DFT results

Ti(N(CH3)2)Cl2 adsorbed on Al-terminated γ-TiAl(110) by rev-vdW-DF2 → longest Ti-Cl bond length within the adsorbate 2.38 Å